At the HISS level, V_O with added N near the a-SiO2/a-InGaZnO4 interface (model 2) (depth in a-InGaZnO4 = 6.6 Å, relative to interface 1) (remark: one site in one model; a nearby site is lower; a lower state of another sort isn't counted; a lower structure may be missing; includes a wider rearrangement of the stack; not checked against measurements) shows a binding energy of N relative to a free N atom (positive if bound), charge state +2 before and after binding of 3.93 eV.

According to DFT-HSE06, O vacancy with added N near the amorphous HfO2/amorphous InGa3Zn2O8 interface (depth in a-InGa3Zn2O8 = 0.7 Å, relative to interface 1) (remark: one site in one model; includes a wider rearrangement of the stack; not checked against measurements) has a binding energy of N relative to a free N atom (positive if bound), charge state +1 before and after binding of 4.23 eV.

At the HISS level, O vacancy with added N near the amorphous HfO2/amorphous In3GaZn2O8 interface (depth in a-HfO2 = 0.1 Å, relative to interface 1) (remark: one site in one model; not checked against measurements) shows a binding energy of N relative to a free N atom (positive if bound), charge state 0 before and after binding of 5.01 eV.

According to DFT-HSE06, O vacancy with added N near the amorphous Al2O3/amorphous InGa3Zn2O8 interface (depth in a-InGa3Zn2O8 = 2.6 Å, relative to interface 1) (remark: one site in one model; includes a wider rearrangement of the stack; a lower structure may be missing; not checked against measurements) has a binding energy of N relative to a free N atom (positive if bound), charge state +2 before and after binding of 2.67 eV, an energy released on binding a free N atom, with the Fermi level at the valence-band maximum of amorphous InGa3Zn2O8 of 2.67 eV and an energy released on binding a free N atom, with the Fermi level at mid-gap of amorphous InGa3Zn2O8 of 2.88 eV.

At the DFT-HSE06 level, O vacancy with added N near the amorphous Al2O3/amorphous InGaZn4O7 interface (depth in a-Al2O3 = 1.9 Å, relative to interface 1) (remark: one site in one model; a lower structure may be missing; includes a wider rearrangement of the stack; not checked against measurements) shows an energy released on binding a free N atom, with the Fermi level at the valence-band maximum of amorphous InGaZn4O7 of 4.87 eV and an energy released on binding a free N atom, with the Fermi level at mid-gap of amorphous InGaZn4O7 of 2.40 eV.

At the DFT-HSE06 level, O vacancy with added N near the amorphous Al2O3/amorphous InGaZnO4 interface (depth in a-InGaZnO4 = 2.5 Å, relative to interface 2) (remark: one site in one model; a nearby site is lower; a lower state of another sort isn't counted; a lower structure may be missing; includes a wider rearrangement of the stack; an unsure charge correction; not checked against measurements) shows an energy released on binding a free N atom, with the Fermi level at the valence-band maximum of amorphous InGaZnO4 of 5.58 eV and an energy released on binding a free N atom, with the Fermi level at mid-gap of amorphous InGaZnO4 of 4.26 eV.

According to DFT-HSE06, an O vacancy with added N near the interface of amorphous Al2O3 on bixbyite In2O3(001) (0.0 Å into the bixbyite In2O3 from interface 1) (remark: one site in one model; includes a wider rearrangement of the stack; not checked against measurements) has a binding energy of N relative to a free N atom (positive if bound), charge state +2 before and after binding of 2.74 eV, a binding energy of N relative to a free N atom (positive if bound), charge state +1 before and after binding of 3.55 eV, an energy released on capturing an isolated nitrogen atom from vacuum (EF − EV = 0 in bixbyite In2O3) of 4.19 eV and a N removal energy referenced to the free atom at EF = (Ec + Ev)/2 of bixbyite In2O3 (positive if bound) of 2.89 eV.

According to HISS, an O vacancy with added N near the interface of amorphous HfO2 on amorphous In2O3 (1.0 Å into the amorphous HfO2 from interface 1) (remark: one site in one model; not checked against measurements) has a binding energy of N relative to a free N atom (positive if bound), charge state +1 before and after binding of 3.47 eV and a binding energy of N relative to a free N atom (positive if bound), charge state 0 before and after binding of 4.89 eV.

According to DFT-r2SCAN, an O vacancy with added N near the interface of amorphous HfO2 on amorphous InGaZn4O7 (0.2 Å into the amorphous HfO2 from interface 1) (remark: one site in one model; the defect moves or rebonds away from this site; a lower structure may be missing; includes a wider rearrangement of the stack; not checked against measurements) has a binding energy of N relative to a free N atom (positive if bound), charge state +2 before and after binding of 0.37 eV, an energy released on binding a free N atom, with the Fermi level at the valence-band maximum of amorphous InGaZn4O7 of 0.93 eV and an energy released on binding a free N atom, with the Fermi level at mid-gap of amorphous InGaZn4O7 of 0.37 eV.